formula  symmetry  case  functional  calculated band gap [eV]
orthorhombic TiGeO<sub>4</sub>  Cmmm  at p = 10 GPa  mBJ  2.58
hexagonal YSeF (yttrium fluoroselenide)  P6<sub>3</sub>/mmc  -  HSE06 hybrid DFT  2.73
TlGa2Al3As6  P3m1  -  HISS  1.17
trigonal In<sub>3</sub>Al<sub>2</sub>GaSb<sub>6</sub>  P31m  (0001) plane strained biaxially by +1.5%  HSE06 hybrid DFT  0.65